Within rev-vdW-DF2, the band of the symmetric N-H stretch of weakly hydrogen-bonded NH2 bonded to Al (4 modes per cell) at the reacting site after the step N-H* + MoO2Cl2 → N-MoO2Cl* + HCl on AlN(10-10), with one NH2 on each top Al and one H on each top N (0.9 nm² cell) (remark: the product may have lower forms) is found to have a mean length of the stretching bonds of 1.026 Å.
The band of the Ge-B stretch of BH2 bonded to Ge and Si (mixed with the bend of SiH bonded to B and two Si; one mode per cell) at the reacting site after the step BH3(g) → BH2* + H* (at the two atoms of one dimer (bare Si and bare Ge)) on otherwise hydrogen-saturated 2×1 silicon (001) surface (slab model with a cell area of 2.4 nm²) was studied in r2SCAN+rVV10 (remark: the product may have lower forms), where its mean length of the stretching bonds equals 1.990 Å, its Cartesian force constant between the bond's two atoms (along the bond) equals 11.2 eV/Å² and its share of the named motion in the band equals 47 %.
Within rev-vdW-DF2, the band of the symmetric C-H stretch of CH3 bonded to C (3 modes per cell) at the reacting site after the step Ge-H* + Hf(NEtMe)4 → Ge-Hf(NEtMe)3* + HNEtMe on H-passivated Ge(100)-2×1 surface made up of H–Ge–Ge–H dimers (slab model with a cell area of 1.3 nm²) (remark: the product may have lower forms) is found to have a mean length of the stretching bonds of 1.102 Å.
Within r2SCAN+rVV10, the band of the Al-F stretch of F bonded to Al (the lower in wavenumber of 2 such; 9 modes per cell) on fluorinated α-Al2O3(1-102), with 8.2 terminal F and 8.2 bridging F per nm² (slab model with a cell area of 1.2 nm²) is found to have a mean length of the stretching bonds of 1.625 Å and a Cartesian force constant between the bond's two atoms (along the bond) of 31.3 eV/Å².
Within PBEsol, the band of the antisymmetric N-H stretch of NH2 bonded to Mo (one mode per cell) at the reacting site after the step O-MoCl4* + NH3 → O-MoCl3(NH2)* + HCl (earlier: MoCl5 binds at O-H and loses Cl as HCl) on alpha-cristobalite SiO2 (101) surface carrying 4.9 × 10¹⁴ single silanols/cm² (slab model with a cell area of 1.6 nm²) (remark: the product may have lower forms) is found to have a mean length of the stretching bonds of 1.026 Å.
Within PBEsol, the band of the antisymmetric N-H stretch of weakly hydrogen-bonded NH2 bonded to Si (one mode per cell) at the reacting site after the step N-H* + SiMe2(NMe2)2 → N-SiMe(NMe2)2* + CH4 on β-phase Si3N4 (0001) surface with areal densities of 6.0 NH2/nm² and 6.0 NH/nm² (slab model with a cell area of 1.5 nm²) (remark: the product may have lower forms) is found to have a mean length of the stretching bonds of 1.024 Å.
Within r2SCAN+rVV10, the band of the O-H stretch of hydrogen-bonded OH bonded to two Hf (one mode per cell) at the reacting site before the step OH* + CF3COOH → O2CCF3* + H2O on hydroxylated monoclinic HfO2(-111), with 2.3 terminal OH and 2.3 bridging OH per nm² (1.3 nm² cell) is found to have a mean length of the stretching bonds of 0.997 Å, a Cartesian force constant between the bond's two atoms (along the bond) of 34.0 eV/Å² and a hydrogen-bond length from H to O of 1.73 Å.
The band of the Si-H stretch of SiH bonded to three C (the higher in wavenumber of 2 such; 2 modes per cell) at the reacting site after the step Si-H* + HfCl4 → Si-HfCl3* + HCl on 4H-SiC(0001), with one H on each top Si atom (1.0 nm² cell) was studied in rev-vdW-DF2 (remark: the product may have lower forms), where its mean length of the stretching bonds equals 1.494 Å.